Computed values

- CuZnGaSe3 (Cm), Cm order with 57% unlike pairs: hybrid DFT (HSE06) theoretical E_gap 0.4 eV
- MnFe3Co3 (Fmm2): hybrid DFT (HSE06) theoretical E_gap 0.0 eV
- AlGeS3 (P-31m), cell parameters taken from InGeS3: Hartree-Fock theoretical E_gap 8.1 eV
- Al2Cu4In2S6SeTe (P1): DFT-PBEsol theoretical E_gap 0.6 eV
- Al2As3In4N3 (P3m1): hybrid DFT (HSE06) theoretical E_gap 0.0 eV
- CrNaTe2 (R-3m), cell parameters taken from AgCrTe2: DFT-PBEsol theoretical E_gap 0.0 eV
- Cs3H3MoO3 (R3), [1-100] axis strained uniaxially by +1%: DFT-PBEsol theoretical E_gap 2.8 eV
- BiCoGaInLa (P-1), atomic ordering with P-1 symmetry: hybrid DFT (HSE06) theoretical E_gap 0.0 eV